Crystal & Space group & Case & Method & Remark & Result \\
\hline
scandium indium silver selenide Sc3In2AgSe8 & R3m, rhombohedral & - & DFT-r2SCAN & - & atomic volume 25.7 Å3/atom \\
Li3PSe4 & I-42m, tetragonal & - & optPBE-vdW & - & electron effective mass m* 1.03 m_0 \\
Pt3SSe2Te3 & P3m1, trigonal & - & rVV10 & - & lowest ω_opt(Γ) (< 0 if imaginary) 26.57 1/cm \\
cubic BP & - & uniaxially strained by -0.8% along [001] & r²SCAN+rVV10 & - & strain energy 0.833 meV/atom; σ_uniaxial (tensile > 0) -2.709 GPa \\
HfCrSi2C4 & P3m1, trigonal & same cell size and shape as HfMoSi2C4 & HISS & - & maximum spin magnetic moment on a single atom 2.331 μB \\
intermetallic IrCuGaAl & Cmme, orthorhombic & - & PET-OMat-S (machine-learned potential) & - & lowest ω_opt(Γ) (< 0 if imaginary) 82.91 1/cm \\
intermetallic YPt2Ga3 & P6/mmm, hexagonal & - & DFT-HSE06 & - & density of states within about 0.2 eV of the Fermi energy 0.290 states/eV per atom \\
LuHTeSe & Pm & - & PET-MAD-S 1.6+D3(BJ) (machine-learned potential) & - & lowest ω_opt(Γ) (< 0 if imaginary) 48.44 1/cm \\
TaVSi2P2 & P4mm, tetragonal & - & vdW-DF3-opt1 & - & density of states within about 0.2 eV of the Fermi energy 0.272 states/eV per atom \\
ZrSb2O6F2 & P-3m1, trigonal & - & vdW-DF-cx & - & electron effective mass m* 0.42 m_0 \\
Hf2GaN & Cm & - & DFT-HSE06 & - & density of states within about 0.4 eV of the Fermi energy 0.276 states/eV per atom \\
CdSiN2 & I-42d, tetragonal & - & DD-RSH-CAM & - & calculated smallest direct gap 4.004 eV \\
Ca4PCl5 & C2/m, monoclinic & uniaxially strained by -2% along [100] & MACE-MPA-0 (machine-learned potential) & - & atomic volume 28.3 Å3/atom \\
GaPOSe2S & P1, triclinic & - & DFT-PBEsol & - & electron effective mass m* 0.85 m_0 \\
lithium vanadium selenide Li3VSe4 & P-43m, cubic & - & DFT-r2SCAN & - & E_f -1.13 eV/atom \\
KYSeTe & R3m & - & DFT (LDA) & - & calculated smallest direct gap 2.138 eV \\
HfZrCS & P63mc, hexagonal & - & DFT-r2SCAN & - & basal-plane ρe-ph at room temperature 12.51 μΩ·cm; 300 K lattice-scattering resistivity along c 25.70 μΩ·cm; electron-phonon coupling strength λ 0.157; electron MFP at room temperature 20.69 nm \\
intermetallic Ti2Al & P63/mmc, hexagonal & - & DFT-r2SCAN & - & density of states within about 0.2 eV of the Fermi energy 1.029 states/eV per atom; direction-averaged Drude plasma frequency 3.224 eV; intraband plasma energy for polarisation parallel to the basal plane 2.856 eV; unscreened plasma frequency along c 3.856 eV; ⟨ρλ⟩ (orientational average) 13.12 10⁻¹⁶ Ω m²; (ρλ)_ab 15.78 10⁻¹⁶ Ω m² \\
TaSiTe & P4/nmm, tetragonal & - & HSEsol & - & density of states within about 0.4 eV of the Fermi energy 0.354 states/eV per atom \\
AgBO2 & C2/m, monoclinic & - & rev-vdW-DF2 & - & atomic volume 12.4 Å3/atom \\
rhodium germanide RhGe2 & Fm-3m, cubic & - & PET-OMAD-S (machine-learned potential) & - & E_f -0.34 eV/atom \\
indium aluminum nitride In2Al3N5 & R3m, rhombohedral & at 20 gigapascals & DFT (LDA) & - & calculated bandgap 1.14 eV \\
HgZn3S2Se2 & Pm, monoclinic & - & DFT (LDA) & without LO-TO splitting & ω_max(Γ) 334 1/cm \\
aluminum vanadium chloride AlVCl6 & R-3, rhombohedral & - & PET-OMat-S (machine-learned potential) & - & Voigt–Reuss–Hill shear modulus 28.81 GPa; aggregate Young's modulus Y (VRH) 66.76 GPa; Γ-point frequency of the computational cell's topmost phonon branch 315.4 1/cm; VCl3–AlCl3 mixing energy (R-3c endmembers as reference) 13.96 meV/atom; Poisson's ratio νH in the Hill approximation 0.159; polycrystalline longitudinal sound velocity 5.028 km/s \\